Simulation summary

formula, case, method, remark, "equilibrium S-H bond length, charge state 0 [Å]", S-H stretch harmonic vibrational frequency in the 0 charge state [cm^-1], "anharmonic S-H stretch wavenumber, charge state 0 [cm^-1]", "S-D stretch frequency in the harmonic approximation, charge state 0 [cm^-1]", anharmonic S–D stretching-mode wavenumber (q = 0) [cm^-1]
"Si_2O≡Si• dangling bond with added SH, near the HfSiO4/Si(001) interface", "interface 2 (lower Si(001) face in contact with HfSiO4), 0.6 Å into the Si", DFT-r2SCAN, one site in one model; this method missed its lab check, 1.346, 2629, 2523, 1888, 1833
a Si dangling bond (backed by two Si and one Ge) with added SH near the interface of SiO2 on Si0.5Ge0.5(001) strained to Si, 0.8 Å into the Si0.5Ge0.5 from interface 2, DFT-r2SCAN, one site in one model; its depth differs with its charge; this method missed its lab check, 1.343, 2670, 2573, 1917, 1867